## HZO (HfZrO<sub>4</sub>) [Pc], (H<sub>i</sub> + F<sub>O</sub>) complex, O site, CN = 1 Hf + 2 Zr, ⟨d⟩ = 2.11 Å, M = 1 μB (q = +1) and 0 μB (q = 0), metastable geometry for q = +1
DD-r2SCAN + one-dimensional multiphonon theory with HSE06 coupling results
remark: one charge is never the lowest (negative U); other routes probably dominate; depends on where the coupling is taken; such values missed their lab check badly, and real capture can be far faster
σ<sub>n</sub> (direct multiphonon, 300 K, q = +1): 1.4e-20 cm²

## amorphous Ga-Zn oxide (Ga:Zn = 2:1), O atom (bonded to 2 Ga and 2 Zn; 2.49 Å from the defect) at interstitial H (charge -1; as H on metal; nearest metals Ga at 1.7 Å, Zn at 1.8 Å, Ga at 2.2 Å, Zn at 3.0 Å and Ga at 3.1 Å)
HSE06 on r2SCAN geometries results
remark: such values missed their lab check; a learned potential made the glass; usually not the lowest form at this charge
¹⁷O C_Q: 1.84 MHz